gaseous SnCl(OEt), name: chloro(ethoxo)tin
functional: G0W0@ωB97X-D3(BJ)//ωB97X-D3(BJ)
binding energy of the occupied level numbered 1 from the HOMO, degenerate sets counted once: 10.0 eV

gaseous SbHMe, name: hydrido(methyl)antimony
functional: G0W0@ωB97X-D3(BJ)//ωB97X-D3(BJ)
remark: not checked against measurements
binding energy of the occupied level numbered 1 from the HOMO, degenerate sets counted once: 8.1 eV
binding energy of the occupied level numbered 2 from the HOMO, degenerate sets counted once: 9.6 eV
binding energy of the occupied level numbered 3 from the HOMO, degenerate sets counted once: 10.0 eV
binding energy of the occupied level numbered 4 from the HOMO, degenerate sets counted once: 11.5 eV
binding energy of the occupied level numbered 5 from the HOMO, degenerate sets counted once: 14.5 eV
binding energy of the occupied level numbered 6 from the HOMO, degenerate sets counted once: 16.8 eV

gaseous AlFCl2, name: dichlorofluoroaluminium
functional: G0W0@ωB97X-D3(BJ)//ωB97X-D3(BJ)
binding energy of the occupied level numbered 1 from the HOMO, degenerate sets counted once: 12.5 eV

gaseous BBr, name: boron monobromide
functional: G0W0@ωB97X-D3(BJ)//ωB97X-D3(BJ)
binding energy of the occupied level numbered 1 from the HOMO, degenerate sets counted once: 10.0 eV
binding energy of the occupied level numbered 2 from the HOMO, degenerate sets counted once: 12.5 eV
binding energy of the occupied level numbered 3 from the HOMO, degenerate sets counted once: 16.3 eV